DFT results

r2SCAN0 predicts that ReTcLa2Na4N8 [C2] has an energy at which optical absorption first reaches 10 per micrometre of 3.708 eV, a reflectance at 589 nm of 17.51 %, a n(589 nm) of 2.439, a 589 nm extinction coefficient of 0.000, a n(193 nm) of 2.090 and a 193 nm extinction coefficient of 1.225. PBEsol gives neutral interstitial C in LaAlGe (lanthanum aluminum germanide) [P-6m2] (simulation box of 24 atoms) a maximum atomic displacement in the host lattice of 0.172 Å. BLYP predicts that the (100) surface plane of Pt-Cu-In compound Pt2CuIn [I4/mmm] (8.1 Å thick film) (remark: doubtful: it includes the strain energy of another functional's geometry) has a surface formation energy of 0.76 J m⁻². PBEsol predicts that the (10-10) surface plane of MnPdS2 (manganese palladium sulfide) [R-3m] (4.5 Å thick film) has a density of states N(E) averaged over approximately EF ± 0.2 eV of 0.614 states/eV per atom, a DOS spin polarization near EF of -6.33 % and a largest local spin magnetic moment μ_spin of 2.198 μB. MACE-MPA-0 (machine-learned potential) gives Pd2Pt2SiGe [Imma] a highest zone-center phonon frequency of the computed cell of 411.0 cm⁻¹ and a ΔH_mix relative to PdPtGe (P4/nmm) and PdPtSi (P4/nmm) of 1.743 meV/atom. SevenNet-0 (machine-learned potential) predicts that the La-Ir-Au compound La3IrAu [Cmcm] has a lowest optical phonon frequency at Γ (imaginary shown as negative) of 24.28 cm⁻¹. SevenNet-l3i5 (machine-learned potential) predicts that TaNiSi [Pnma] has a volume per atom of 13.5 Å^3/atom. HSE06 predicts that a neutral In vacancy in Ca5InSi2 [Fmmm] (32-atom cell, from the pure elements) (remark: doubtful: it includes the strain energy of another functional's geometry) has a formation energy E_f of 1.25 eV. HSE06 predicts that CuCoSnS4 (copper cobalt tin sulfide) [Imma] has a computed widest band gap in the vicinity of the Fermi level of 1.407 eV and a computed energy separation between the highest filled and lowest empty states of 1.407 eV. r2SCAN+D4 gives a 2D slab of Bi2Te3 (bismuth telluride) [R3m] (thickness 1 layer) a computed smallest valence-to-conduction band gap at the same k-point of 1.515 eV. Measurements on bulk Bi2Te3 (R-3m) find a smallest direct gap of 0.18 eV. HSE06 predicts that Na2BeS2 (sodium beryllium sulfide) [C2/c] has an a of 8.132 Å, a lattice parameter b of 11.17 Å and a c-axis length of 5.505 Å. PBEsol predicts that Ba3MgO (barium magnesium oxide) [Pm-3m] has an a of 5.497 Å. HSE06 gives a neutral missing Se atom (site 4 of 6) in In2Ag2SiSe6 [Cc] (simulation box of 44 atoms) (remark: doubtful: the result may have an error that comes from the set-up or the analysis) an average outward movement of the atoms coordinating the defect site of -0.261 Å. PBEsol predicts that the (100) surface plane of SmNi2Si2 (samarium nickel silicide) [I4/mmm] (7.9 Å thick film) has a density of states N(E) averaged over approximately EF ± 0.2 eV of 2.162 states/eV per atom, a DOS spin polarization near EF of 77.11 % and a largest local spin magnetic moment μ_spin of 5.647 μB. LDA predicts that Sb substituting for Bi in KLi6BiO6 [R-3m] (1 in 4) (remark: doubtful: it includes the strain energy of another functional's geometry) has a substitutional energy of -2.36 eV. GAM gives the (11-20) surface plane of CsHgTlCl6 (cesium mercury thallium chloride) [P312] (3.4 Å thick film) a CBM depth below vacuum of 4.16 eV.